Simulation summary

## structurally rearranged model of a-Si₃N₄ with F and NH species, one impact of a neutral 50 eV Ar atom, 30° from the surface normal, b = 0.63 Å from N (1.0 Å below top) and b = 1.27 Å from H (0.8 Å below top), T_slab = 0 K
r2SCAN molecular dynamics results
remark: one trajectory, not a mean; a learned potential made the glass
closest approach of the projectile to any F atom: 1.69 Å
closest approach of the projectile to any H atom: 1.81 Å
closest approach of the projectile to any N atom: 1.56 Å
closest approach of the projectile to any Si atom: 1.60 Å
greatest recoil energy of any of the slab's Si atoms: 5.89 eV
greatest recoil energy of any of the slab's N atoms: 18.34 eV